Simulation summary

formula  space group  system  theory  surface energy [J/m²]
SnAlTi6O  No. 31  (212)-oriented surface  r²SCAN  1.75
TlNaCs2F6  No. 225  (210)-oriented surface  r2SCAN+rVV10  0.60